Crystal & Space group & Method & Result \\
\hline
Tl$_{2}$GeIBr$_{3}$ & I4mm, #107 & r2SCAN+rVV10 & atomic volume 34.8 A^3/atom \\
Fe$_{2}$Ni$_{8}$Pd & C2/m, #12 & r2SCAN & average Bader charge of Fe 0.46 e; average Bader charge of Ni -0.07 e; average Bader charge of Pd -0.40 e \\
AgNbSe2 & P63/mmc & r2SCAN & mean Ag Bader volume 24.8 Å³; mean Nb Bader volume 14.4 Å³; mean Se Bader volume 24.0 Å³ \\
BaSrBiMgO$_{6}$ & F$\bar{4}$3m, #216 & r2SCAN & mean Ba Bader volume 21.9 Å³; mean Sr Bader volume 17.6 Å³; mean Bi Bader volume 11.6 Å³; mean Mg Bader volume 4.5 Å³; mean O Bader volume 14.2 Å³ \\
TiPdAg & I4mm, #107 & r2SCAN & Re ε$_{r}$ at 633 nm wavelength 6.9; absorptive part ε$_{2}$ of the complex permittivity for 633 nm light 16 \\
Pm$_{2}$Hf$_{2}$O$_{7}$ & Fd$\bar{3}$m, #227 & r2SCAN & atomic volume 13.6 A^3/atom \\
Ca$_{6}$Au$_{5}$Ge & Cmmm, #65 & r2SCAN & unscreened intraband plasma energy 4.35 eV; lowest principal unscreened plasma frequency 4.23 eV; lowest plasmon excitation energy 10.89 eV; plasmonic quality factor −ε$_{1}$/ε$_{2}$ at 633 nm 1.5; solar absorptivity of the opaque material 31 %; visible light transmittance of a 10 nm film 53 % \\
BiNaRb$_2$Br$_6$ & P2$_1$/c & r2SCAN+rVV10 & electron density-of-states effective mass 0.89 m_0; effective density of states in the conduction band at 300 K 2.1e+19 cm⁻³; ΔE to next CB 0.03 eV; hole effective mass m$_{h}$* 7.5 m_0; m*$_{DOS}$,h 7.2 m_0; effective density of states in the valence band at 300 K 4.9e+20 cm⁻³ \\